DFT results

formula; symmetry; method; states at the Fermi level per eV per atom of its element (Ag 4d); states at the Fermi level per eV per atom of its element (Sn 5s); states at the Fermi level per eV per atom of its element (Sn 5p); states at the Fermi level per eV per atom of its element (Te 5s); states at the Fermi level per eV per atom of its element (Te 5p); states at the Fermi level per eV per atom of its element (Se 4p)
AgSn2TeSe2; No. 36; r2SCAN+rVV10; 0.077; 0.24; 0.21; 0.017; 0.57; 0.39